Computed values

Calculations on the (112̄1) surface plane of Y₃AlSi₅ (P6̄2m) with DFT (PBEsol) yield a surface energy per unit area of 0.86 J m⁻².

With r2SCAN meta-GGA, we obtain for the (11-1) surface of La3Cu3BiSb3 (C2) a surface energy per unit area of 1.03 J m⁻².

Calculations on the (031) surface plane of Y₃Pt₃InSb₂ (Imm2) with r2SCAN meta-GGA yield a surface energy per unit area of 1.23 J m⁻².

Calculations on the (110) surface plane of LiBiSe₂ (Fd3̄m) with r2SCAN meta-GGA yield a surface energy per unit area of 0.41 J m⁻².

Calculations on the (120) surface plane of MnVO₃-II with r2SCAN meta-GGA yield a surface energy per unit area of 0.82 J m⁻².

Calculations on the (11-20) surface of KGa3Al2SnP6 (P3m1) with r2SCAN meta-GGA yield a surface energy per unit area of 0.90 J m⁻².

With r2SCAN meta-GGA, we obtain for the (010) surface plane of Nb₆IrSi (Pmna) a surface energy per unit area of 2.47 J m⁻².

With r²SCAN+U, we obtain for the (31-1) surface of Cu2MnSnO4 (P2/m) a surface energy per unit area of 0.87 J m⁻².